According to r2SCAN+rVV10 with HSE06 band edges, Li incorporated on the Cd sublattice in MgCdTeSe (space group R3m, No. 160) (in the growth that favours it most) has a formation energy in the 0 charge state with the Fermi level at the valence band maximum of 0.79 eV and a formation energy in the -1 charge state with the Fermi level at the valence band maximum of 0.90 eV.
At the DFT (r2SCAN) level, the α-ZrSi (100) surface (Zr-terminated, with Si beneath) shows an outward displacement of the outermost Zr atoms relative to the slab centre of -0.28 angstrom.
According to DFT (r2SCAN), Ni2Fe3Sn(PO4)6 (space group R3) has a net magnetization of 0.50 Bohr magnetons per atom.
At the r2SCAN+rVV10 level, the SrCaSeS (10-14) surface (space group R3m, No. 160) (SrCaSeS-terminated, with SrCaSeS beneath, from the bulk band edges) shows an ionization energy of 4.79 eV.
According to DFT (r2SCAN), Mg incorporated on the Ti sublattice complexed with a Sr vacancy in tetragonal SrTiO₃ (remark: sensitive to the host's soft mode; the perfect host can distort, which the reference lacks; the host may rearrange around Mg_Ti–v_Sr(0); Mg_Ti–v_Sr(-4) may not be converged) has a transition level ε(4−/0) measured from the VBM of 0.08 eV.
According to r2SCAN+rVV10, the RbTbS₂ (10-11) surface (space group R-3m, No. 166) (terminated by half a layer of Rb, with S beneath) (remark: 4f levels left out) has a computed energy gap at the surface of 2.44 eV.
At the r2SCAN+rVV10 with HSE06 band edges level, the Zn self-interstitial in CdZn₃Se₄ (space group P-4m2, No. 115) (remark: further charges may be stable) shows a transition level ε(0/2+) measured from the VBM of 1.74 eV and a transition level ε(0/2+) measured down from the CBM of 0.37 eV.
At the DD-RSH-CAM level, Ru on Zr's site in monoclinic ZrO2 (space group P21/c) shows a transition level ε(4−/3−) measured from the VBM of 5.82 eV and a transition level ε(4−/3−) measured down from the CBM of 0.45 eV.
At the r2SCAN with HSE06 band edges level, a F vacancy in CsSbF₄ (space group Pbam, No. 55) (site 4g at 0.11 0.72 0, in the growth that favours it most) shows a defect formation enthalpy with the Fermi energy at midgap of 0.64 eV.
At the hybrid DFT (HSE06) level, the ternary skutterudite Rh₂Ge₃Se₃ (11-20) surface (Ge-terminated, with Ge₂Se₂ beneath, from the bulk band edges) shows a conduction band minimum below the vacuum level of 3.79 eV.
According to r2SCAN with HSE06 band edges, S on F's site in Ba2Mg3F10 (space group C2/m) (site 4i at 0.37 0 0.26) (remark: further charges may be stable) has a transition level ε(2+/3+) measured from the VBM of 2.03 eV, a transition level ε(2+/3+) measured down from the CBM of 7.46 eV, a transition level ε(1+/2+) measured from the VBM of 2.58 eV, a transition level ε(1+/2+) measured down from the CBM of 6.90 eV, a transition level ε(0/1+) measured from the VBM of 3.17 eV and a donor ionization energy (0/1+) of 6.31 eV.
According to hybrid DFT (HSE06), the Cs₂Li₃I₅ (31-1) surface (space group C2/m, No. 12) (Li-terminated, with Cs beneath, from the bulk band edges) has an ionization energy of 5.97 eV.